| formula | space group | case | method | remark | result |
|---|---|---|---|---|---|
| TaW₇ | Im3̄m | interstitial Br atom (Brᵢ) | r²SCAN | sensitive to the k-mesh | binding energy of an extra bromine atom to the host lattice -10.63 eV |
| Hf4CO | P21/c | interstitial Br | r²SCAN | - | binding energy of an extra bromine atom to the host lattice -2.49 eV; volume change on inserting one Br atom 17.7 Å^3; net spin moment change of the simulation cell after inserting one bromine atom 0.00 Bohr magnetons |